DFT results

| Crystal | Case | Method | Remark | net unpaired spin inside the atomic Voronoi polyhedron [electrons] | PAW-sphere p spin population of the atom [electrons] | d-projected spin magnetization within the atom's PAW sphere [electrons] |
|---|---|---|---|---|---|---|
| c-elemental silicon | Al–vacancy pair, charge 0, spin 1/2, about C2h symmetry, nucleus: Si with 4 Si at 2.34 to 2.36 Å, 2.36 Å from the atom with the most spin, mean of 4 alike | HSE | sensitive to the k-mesh | 0.018 | 0.005 | 0.002 |